Computed values

Within DFT-r2SCAN, RbYIn₂Br₆ (rubidium yttrium indium bromide) (R3, rhombohedral) is found to have a cell volume per atom of 39.5 Å³ per atom.

ordered Cd₀.₅Hg₀.₂₅Zn₀.₂₅Te (Pm, monoclinic) was studied in DFT-r2SCAN, where its cell volume per atom equals 33.6 Å³ per atom.